DFT results

O vacancy with added H near the amorphous ZrO2/amorphous Al2O3 interface, z = 1.9 Å into amorphous Al2O3, with z = 0 at interface 1 by hybrid DFT (HSE06) (remark: one site in one model; shallow levels aren't counted; the passivant doesn't stay bonded at the defect; includes a wider rearrangement of the stack) → lowest-formation-energy charge state with the Fermi level at the valence band edge of amorphous ZrO2 3 e, q at EF = E_CBM of amorphous ZrO2 1 e